DFT results

Formula  Space group  Case  Functional  Result
Ti5NbAl2C4  P-3m1, #164  Pb incorporated on the Al sublattice, dopant: Pb, 25%  HSE06 hybrid DFT  near-Fermi-level density of states (DOS, window half-width ≈ 0.4 eV) 0.256 states/eV per atom
CuAgAl2Te4  I-4  -  BEEF-vdW  average volume per atom 30.4 Å³ per atom
AgCu5  Amm2  (010) surface, 7.9 Å film  r2SCAN meta-GGA  work function Φ 4.35 eV
Ba2ZrTiN4  P4mm, #99  C incorporated on the N sublattice (next to 1 Zr), 1 in every 16 substituted  WC  highest spin moment of any atom 0.650 μ_B
BaPtPdAl2 (110) surface  Cmme, #67  4.5-Å-thick slab  r2SCAN meta-GGA  calculated energy gap 0.00 eV
Ba2Pt6AlP  R-3m, #166  -  r2SCAN meta-GGA  average volume per atom 21.1 Å³ per atom
Ga7P3As4  R3, #146  -  TASK  calculated width of the largest electronic gap close to E_F 2.133 eV; calculated energy gap between occupied and unoccupied states 2.133 eV
C6NH6Br3  P2_1/m, #11  S incorporated on the Br sublattice (site 1 of 3), 1 in every 6 substituted  r2SCAN+D3(BJ)  substitutional energy 1.27 eV
Rb4SSe (101) surface  P4/mmm, #123  4.5-Å-thick slab  HSE06 hybrid DFT  mean distance to the closest neighbouring atom 3.393 Å; film thickness (nucleus to nucleus) 2.313 Å; minimum interatomic distance 3.363 Å
MoCo3Si2Ge2  P1, #1  -  PET-OMat-S (machine-learned potential)  E_form -0.26 eV per atom
K2NaLiPbO4  Cm  -  r2SCAN meta-GGA  average volume per atom 15.1 Å³ per atom
Cu2HfSe2Te  P-1, #2  -  r2SCAN meta-GGA  calculated width of the largest electronic gap close to E_F 0.431 eV; calculated energy gap between occupied and unoccupied states 0.431 eV
Au2Ag3Zn6 (100) surface  C2/m, #12  12.5-Å-thick slab  v2-sregTM  near-Fermi-level density of states (DOS, window half-width ≈ 0.2 eV) 0.289 states/eV per atom
CrSiTe3  R-3, #148  -  rev-vdW-DF2  average volume per atom 27.4 Å³ per atom
MnB2  P6/mmm, #191  Br incorporated on the B sublattice, 1 in every 16 substituted  r2SCAN meta-GGA  near-Fermi-level density of states (DOS, window half-width ≈ 0.4 eV) 0.268 states/eV per atom; spin polarization near the Fermi level 7.80 %; net spin magnetisation per cell 0.110 μ_B; highest spin moment of any atom 3.664 μ_B
UHg2 (11-20) surface  P6/mmm, #191  5.1-Å-thick slab  r2SCAN meta-GGA  near-Fermi-level density of states (DOS, window half-width ≈ 0.2 eV) 0.826 states/eV per atom; spin polarization near the Fermi level 9.86 %; highest spin moment of any atom 3.152 μ_B